Mo on As's site in As2Se3 (C2/m) (on the 4i site with 6 Se neighbours at a mean 2.68 Å) was studied in r²SCAN+rVV10 (remark: this charge state isn't settled), where its nearest-neighbour Mo–Se distance, charge state +3 equals 2.35 Å, its distance of the Mo atom from the lattice site, charge +3 equals 0.04 Å, its nearest-neighbour Mo–Se distance, charge state +1 equals 2.55 Å, its distance of the Mo atom from the lattice site, charge +1 equals 0.14 Å, its nearest-neighbour Mo–Se distance, charge state 0 equals 2.58 Å and its distance of the Mo atom from the lattice site, charge 0 equals 0.16 Å.
Mo on Ge's site in α-GeSe (Pnma) was studied in r²SCAN+rVV10 (remark: this charge state isn't settled), where its nearest-neighbour Mo–Se distance, charge state +1 equals 2.56 Å, its distance of the Mo atom from the lattice site, charge +1 equals 0.81 Å, its nearest-neighbour Mo–Se distance, charge state 0 equals 2.55 Å, its distance of the Mo atom from the lattice site, charge 0 equals 0.90 Å, its nearest-neighbour Mo–Ge distance, charge state -1 equals 2.51 Å and its distance of the Mo atom from the lattice site, charge -1 equals 0.93 Å.